Calculated properties

At the CCSD(T)//ωB97X-D3(BJ) level, the gas-phase protolysis ZnH(C2H5) + H2 → ZnH2 + C2H6 shows a heat of reaction ΔH at 298 K of -30.3 kJ/mol.
At the PW6B95-D3(BJ)//ωB97X-D3(BJ) level, the gas-phase formation of NbFI4 and HF from NbF2I3 and HI by protonolysis (remark: the same calculation in ωB97M-V missed its lab check on transition metals' reaction enthalpies) shows a heat of reaction ΔH at 298 K of 33.1 kJ/mol.
At the PW6B95-D3(BJ)//ωB97X-D3(BJ) level, the exchange reaction BCl(CH2CH3)2(g) + Zn(C2H5)2(g) → B(CH2CH3)3(g) + Zn(C2H5)Cl(g) (remark: not checked against measurements) shows a heat of reaction ΔH at 298 K of -73.3 kJ/mol.
According to PW6B95-D3(BJ)//ωB97X-D3(BJ), the gas-phase protolysis ZrH3Cl + H2 → ZrH4 + HCl (remark: the same calculation in ωB97M-V missed its lab check on transition metals' reaction enthalpies) has a heat of reaction ΔH at 298 K of 215.5 kJ/mol.
At the PBE0-D3(BJ)//ωB97X-D3(BJ) level, the gas-phase formation of Ir(OOH)F5 and HF from IrF6 and H2O2 by protonolysis (remark: the same calculation in ωB97M-V missed its lab check on transition metals' reaction enthalpies; spin-contaminated; strong spin-orbit coupling is left out) shows a heat of reaction ΔH at 298 K of -83.5 kJ/mol.
At the r2SCAN-D4//ωB97X-D3(BJ) level, the gas-phase protolysis Rh(EtCp)(chd) + HCl → Rh(chd)Cl + EtCpH (EtCpH: 1-ethylcyclopentadiene, chd: 1,3-cyclohexadiene) (remark: the same calculation in ωB97M-V missed its lab check on transition metals' reaction enthalpies) shows a heat of reaction ΔH at 298 K of 81.5 kJ/mol.
According to ωB97M-V//ωB97X-D3(BJ), the gas-phase ligand exchange MoH2(EtCp)2 + AlCl3 → MoH(EtCp)2Cl + AlHCl2 (remark: not checked against measurements) has a heat of reaction ΔH at 298 K of 78.3 kJ/mol, a Gibbs free energy of the products relative to the reactants at 100 °C and 1 bar of 77.6 kJ/mol, a Gibbs free energy of the products relative to the reactants at 200 °C and 1 bar of 77.4 kJ/mol, a Gibbs free energy of the products relative to the reactants at 300 °C and 1 bar of 77.2 kJ/mol and a Gibbs free energy of the products relative to the reactants at 400 °C and 1 bar of 77.1 kJ/mol.
At the CCSD(T)//ωB97X-D3(BJ) level, the gas-phase protolysis TiCpCl3 + N2H4 → Ti(NH2NH)CpCl2 + HCl (remark: the same calculation in ωB97M-V missed its lab check on transition metals' reaction enthalpies) shows a heat of reaction ΔH at 298 K of 9.4 kJ/mol.
According to ωB97M-V//ωB97X-D3(BJ), the gas-phase protolysis Mo(N(CH3)2)4 + (CH3)3CNH2 → Mo((CH3)3CNH)(N(CH3)2)3 + HN(CH3)2 (remark: this method missed its lab check on transition metals' reaction enthalpies) has a heat of reaction ΔH at 298 K of 3.2 kJ/mol, a Gibbs free energy of the products relative to the reactants at 100 °C and 1 bar of 2.1 kJ/mol, a Gibbs free energy of the products relative to the reactants at 200 °C and 1 bar of 2.1 kJ/mol, a Gibbs free energy of the products relative to the reactants at 300 °C and 1 bar of 2.1 kJ/mol and a Gibbs free energy of the products relative to the reactants at 400 °C and 1 bar of 2.3 kJ/mol.
At the ωB97M-V//ωB97X-D3(BJ) level, the gas-phase formation of In(CH3O)2Cl and HCl from In(CH3O)Cl2 and CH3OH by protonolysis shows a heat of reaction ΔH at 298 K of 84.8 kJ/mol, a Gibbs free energy of the products relative to the reactants at 100 °C and 1 bar of 91.3 kJ/mol, a Gibbs free energy of the products relative to the reactants at 200 °C and 1 bar of 93.5 kJ/mol, a Gibbs free energy of the products relative to the reactants at 300 °C and 1 bar of 95.7 kJ/mol and a Gibbs free energy of the products relative to the reactants at 400 °C and 1 bar of 97.8 kJ/mol.
At the ωB97M-V//ωB97X-D3(BJ) level, the gas-phase protolysis TaH2(CH3O)3 + H2 → TaH3(CH3O)2 + CH3OH (remark: this method missed its lab check on transition metals' reaction enthalpies) shows a heat of reaction ΔH at 298 K of 130.9 kJ/mol, a Gibbs free energy of the products relative to the reactants at 100 °C and 1 bar of 112.8 kJ/mol, a Gibbs free energy of the products relative to the reactants at 200 °C and 1 bar of 108.1 kJ/mol, a Gibbs free energy of the products relative to the reactants at 300 °C and 1 bar of 103.7 kJ/mol and a Gibbs free energy of the products relative to the reactants at 400 °C and 1 bar of 99.6 kJ/mol.
At the PBE0-D3(BJ)//ωB97X-D3(BJ) level, the gas-phase protolysis WH2Cp2 + CH3CH(CH3)OH → WH(CH3CH(CH3)O)Cp2 + H2 (remark: the same calculation in ωB97M-V missed its lab check on transition metals' reaction enthalpies) shows a heat of reaction ΔH at 298 K of 22.6 kJ/mol.
According to PBE0-D3(BJ)//ωB97X-D3(BJ), the gas-phase formation of Al(NH2)3 and HCl from Al(NH2)2Cl and NH3 by protonolysis has a heat of reaction ΔH at 298 K of 82.5 kJ/mol.
According to PW6B95-D3(BJ)//ωB97X-D3(BJ), the gas-phase formation of SnClI and HCl from SnCl2 and HI by protonolysis has a heat of reaction ΔH at 298 K of -15.7 kJ/mol.
According to ωB97M-V//ωB97X-D3(BJ), the gas-phase ligand exchange Ti(N(CH3)2)3Cp + AlCl3 → Ti(N(CH3)2)2CpCl + Al(N(CH3)2)Cl2 (remark: not checked against measurements) has a heat of reaction ΔH at 298 K of -55.3 kJ/mol, a Gibbs free energy of the products relative to the reactants at 100 °C and 1 bar of -56.6 kJ/mol, a Gibbs free energy of the products relative to the reactants at 200 °C and 1 bar of -57.1 kJ/mol, a Gibbs free energy of the products relative to the reactants at 300 °C and 1 bar of -57.7 kJ/mol and a Gibbs free energy of the products relative to the reactants at 400 °C and 1 bar of -58.3 kJ/mol.
At the PW6B95-D3(BJ)//ωB97X-D3(BJ) level, the exchange reaction WCl5(g) + GeH4(g) → WHCl4(g) + GeH3Cl(g) (remark: not checked against measurements; strong spin-orbit coupling is left out) shows a heat of reaction ΔH at 298 K of 22.0 kJ/mol.